Calculated properties

ordered Hf0.5Zr0.5O2 (Pc), N_i, chemically ordered alloy, most stable configuration at every charge state
functional: HSE06
remark: the same atoms are lower as another defect; it may have changed its form; not checked against measurements
change in formation energy at -2% biaxial strain in the (001) plane (charge -3, Fermi level at the valence band top): -82 meV

wurtzite AlN (P6_3mc), Ag_Al, energetically preferred configuration in each charge state
functional: HSE06
remark: it may have changed its form; not checked against measurements
change in formation energy at -2% biaxial strain in the (001) plane (charge 0): 250 meV